Simulation summary

Hg3TeI4 in No. 119 | r²SCAN+rVV10 | E_f: -0.28 eV/atom
Zr7Ta8GaC16 in No. 2 | r²SCAN | E_f: -0.74 eV/atom